B4 Ru5 Ti2 (space group Pbam); DFT-r2SCAN; EFG tensor eigenvalue V_zz for Ti: 5.05 ×10²¹ V/m²; EFG asymmetry (Ti): 0.35; magnitude of the Ti quadrupole coupling constant: 30.2 MHz; highest nuclear quadrupole resonance frequency of titanium: 6.38 MHz
Ga2 Zn4 Zr3 (space group C2/m); DFT-r2SCAN; EFG tensor eigenvalue V_zz for Ga: 4.94 ×10²¹ V/m²; EFG asymmetry (Ga): 0.02; magnitude of the Ga quadrupole coupling constant: 20.4 MHz; highest nuclear quadrupole resonance frequency of gallium: 10.2 MHz
Ag1 In1 O1 Y4 (space group Cmcm); DFT-r2SCAN; EFG tensor eigenvalue V_zz for O: 2.80 ×10²¹ V/m²; EFG asymmetry (O): 0.03; magnitude of the O quadrupole coupling constant: 1.73 MHz; highest nuclear quadrupole resonance frequency of oxygen: 0.519 MHz
La2Zn2Ga (space group C2/m); DFT-r2SCAN; EFG tensor eigenvalue V_zz for Ga: 1.76 ×10²¹ V/m²; EFG asymmetry (Ga): 0.22; magnitude of the Ga quadrupole coupling constant: 7.28 MHz; highest nuclear quadrupole resonance frequency of gallium: 3.67 MHz